DFT results

Cd4HgSSe4 (Imm2) / HISS / electron effective mass m* 0.12 m0
Zr2CuTe4 (I41/amd), Li substituting for Cu, 1 in 4 / r²SCAN / mean density of states in a window of roughly ±0.4 eV centred on EF 0.474 states/eV per atom
Gd3Ag3Si2Ge (P-62m) / GGA-PBEsol / mean density of states in a window of roughly ±0.4 eV centred on EF 0.314 states/eV per atom / spin polarisation in the vicinity of the Fermi level -24.94 % / maximum site-projected spin moment 6.997 Bohr magnetons / mixing energy relative to GdAgSi and GdAgGe in the P-62m structure 2.147 meV/atom
W2P3 (C2/m) / HSE06 / calculated bandgap 0.0 eV
zirconium(IV) nitride (R-3m), (11-20) surface, 3.4-Å-thick slab / GGA-PBEsol / valence band maximum below the vacuum level 4.2 eV
AlBNSb (P3m1) / HSE06 / mean density of states in a window of roughly ±0.4 eV centred on EF 0.050 states/eV per atom
Sc3HfO (Cm) / r²SCAN / E_f -1.3 eV per atom
Sn2PtSe6 (C2/m), phosphorus replacing selenium (P_Se) (next to 1 Pt and 2 Sn), substitution level 1/18 / HSE06 (remark: doubtful: it includes the strain energy of another functional's geometry) / energy of substitution 1.9 eV
Zr3Ti4NiSi8 (Pm), neutral nickel self-interstitial (Ni_i), periodic cell with 32 atoms / LDA (remark: doubtful: the average over energy may be far from the value at the Fermi level itself, and can even change the other way) / mean density of states in a window of roughly ±0.4 eV centred on EF 0.456 states/eV per atom
CaMgNiGe2 (I-4m2) / r²SCAN / mean density of states in a window of roughly ±0.4 eV centred on EF 0.470 states/eV per atom
RhNiCu4 (P4/mmm) / mBEEF / mean density of states in a window of roughly ±0.4 eV centred on EF 0.839 states/eV per atom
Cd2BiAsO6 (Cmc2_1), neutral oxygen vacancy defect (Vac_O) (site 2 of 4), 40-atom host supercell, chemical potentials taken from the elemental phases / r²SCAN / E_f 2.4 eV
HfFeCo4 (F-43m), neutral H interstitial, 24-atom cell, from the pure elements / GGA-PBEsol / E_f 0.0 eV
ZnInAsTe (R3m), (11-20) surface, 8.6 Å film / GGA-PBEsol / electron affinity 4.0 eV
MgPd5Zn2 (I4/mmm), (100) surface, 8.2-Å-thick slab / r²SCAN / average distance from each atom to its closest neighbor 2.591 angstrom / film thickness (nucleus to nucleus) 6.402 angstrom / minimum atomic pair distance r_min 2.525 angstrom
Ta2Nb2AsP7 (P1) / PET-OMat-S (machine-learned potential) / E_f -0.6 eV per atom